DFT results

Q: What does r2SCAN+rVV10 give for TlPu2Cl6 (space group P-31m)?
A: The volume is 33 Å³/atom.